bare α-quartz SiO2(0001), closed by siloxane bridges, etch step (*O)4Si + HF(g) + HF(g) → (*O)3SiF + *OH + HF(g) (HF breaking the Si-O back bond, with a second HF as the proton's relay), 1.44 nm² surface cell / HSE06-D3(BJ)//r²SCAN+rVV10 with a ωB97M-V cluster correction (remark: not checked against measurements) / E(slab with both reactants co-adsorbed) − E(slab) − ΣE(isolated molecules) -0.63 eV / overall reaction energy (isolated reactants to isolated products) -1.02 eV / reaction energy before product desorption (relative to isolated reactants) -0.70 eV